According to EAM (force field), Al<sub>10</sub>CuTa in R-3, No. 148 has a bulk modulus of 83 GPa.

According to GGA-PBEsol, FeTiSr<sub>2</sub>O<sub>6</sub> in Fm-3m, No. 225 (remark: doubtful) has a bulk modulus of 192 GPa.